DFT results

According to LAK, Al2 B3 N3 P2 (R3m, No. 160) (remark: doubtful: it includes the strain energy of another functional's geometry) has a formation energy from the elements of -0.4 eV atom⁻¹.
According to HSE06+D3, Ga4Te2SeS (Pm) (-1% uniaxial strain along [010]) has a calculated minimum vertical band gap of 1.302 eV, a strain energy of 0.771 meV/atom and a uniaxial stress (tension positive) of -0.796 GPa.
According to HSE06+D3, C8H12S4 (P-1) (at 4.5 GPa) has a m$_e$* of 1.43 m_e.
According to DFT-r2SCAN, Ga2 Mg1 Te4 (Ama2, No. 40) has an atomic volume of 33 Å³ per atom.